First-principles data

TlCuGaF$_6$ [No. 5] by DFT (r2SCAN) => effective electron mass at 8° to the [101] direction 18 m₀, electron effective mass along b 30 m₀
SmNiGa$_2$ [No. 65] by DFT (r2SCAN) => electronic DOS at the Fermi energy 0.51 per eV per atom
Bi$_{25}$FeO$_{39}$ [No. 1] by r2SCAN+U => μ$_{0M}$ 0.054 T
Zr$_3$Bi$_2$Sb [No. 63] by r2SCAN+rVV10 => 4d-projected local density of states at the Fermi level per eV per zirconium atom 0.92, 6s-projected local density of states at the Fermi level per eV per bismuth atom 0.011, 6p-projected local density of states at the Fermi level per eV per bismuth atom 0.18, 5s-projected local density of states at the Fermi level per eV per antimony atom 0.005, 5p-projected local density of states at the Fermi level per eV per antimony atom 0.092